{"compound": "RbLiCl2", "space_group": "P4/nmm", "system": "(100) surface, 4.7 Å film", "method": "HSE", "γ_surf [J/m^2]": 0.2}
{"compound": "K3Na3Bi2", "space_group": "P3m1", "method": "GGA-PBEsol", "bulk modulus K [GPa]": 14}